Calculations on gaseous RuO(OH)2 (name: dihydroxooxoruthenium) with CCSD(T)//ωB97X-D3(BJ) (remark: not checked against measurements; a ground state's spin is unsure) yield an adiabatic IE of 9.11 eV, an EA (vertical) of 1.98 eV and an adiabatic electron affinity of 2.20 eV. Calculations on gaseous ZrCl(NEt2) (name: chloro(diethylamido)zirconium) with ωB97M-V//ωB97X-D3(BJ) (remark: not checked against measurements; a ground state's spin is unsure) yield an IE_ad (rearranged cation structure) of 5.71 eV. With B2GP-PLYP-D3(BJ)//ωB97X-D3(BJ), we obtain for gaseous RuF(NH2) (name: amidofluororuthenium) (remark: not checked against measurements; spin-contaminated) an adiabatic IE of 8.88 eV. With PBE0-D3(BJ)//ωB97X-D3(BJ), we obtain for gaseous MoBr(CO)4 (name: bromotetracarbonylmolybdenum) (remark: not checked against measurements; a ground state's spin is unsure) an adiabatic IE of 7.97 eV. With B2GP-PLYP-D3(BJ)//ωB97X-D3(BJ), we obtain for gaseous Zn(OtBu) (name: (tert-butoxo)zinc) (remark: not checked against measurements; the ion is at best metastable) an adiabatic IE of 7.98 eV. Calculations on gaseous TaF5(OH2) (name: aquapentafluorotantalum) with ωB97M-V//ωB97X-D3(BJ) (remark: not checked against measurements) yield an IE_ad (rearranged cation structure) of 11.88 eV, an EA (vertical) of 0.14 eV, an adiabatic electron affinity of 0.72 eV and a vertical detachment energy of the anion of 1.97 eV. With CCSD(T)//ωB97X-D3(BJ), we obtain for gaseous CrO2I2 (name: diiododioxochromium) (remark: not checked against measurements; a large triples correction; spin-contaminated) an IE_ad (rearranged cation structure) of 10.05 eV and an adiabatic electron affinity of 3.65 eV. Calculations on gaseous RuO3F2 (name: difluorotrioxoruthenium) with ωB97M-V//ωB97X-D3(BJ) (remark: not checked against measurements; unsure, as CCSD(T) disagrees; spin-contaminated) yield an IE_ad (rearranged cation structure) of 9.96 eV, an EA (vertical) of 4.84 eV and an adiabatic electron affinity of 5.11 eV.